Calculated properties

Formula; Space group; Case; Theory; Result
TiRh₂Al₅ intermetallic; Cm; +1.6% uniaxial strain along [001]; DFT-PBEsol; "mean density of states in a window of roughly ±0.2 eV centred on EF 0.532 states/eV per atom; strain energy Es 1.875 meV per atom; applied uniaxial stress (σ > 0 for tension) 2.477 GPa"
Co₄ZnAl₃ intermetallic; P4/mmm; -; DFT (LDA); mean density of states in a window of roughly ±0.2 eV centred on EF 0.329 states/eV per atom
Ca2CrO4; I4/mmm; +4.5% shear strain between [110] and [001]; PBEsol+SOC; "mean density of states in a window of roughly ±0.2 eV centred on EF 0.342 states/eV per atom; highest spin magnetic moment among all atomic sites 1.665 μ_B; maximum on-site orbital magnetic moment (absolute value) 0.034 μ_B"
Mg₂RuGa intermetallic; P6₃/mmc; -; DFT (LDA); mean density of states in a window of roughly ±0.2 eV centred on EF 0.515 states/eV per atom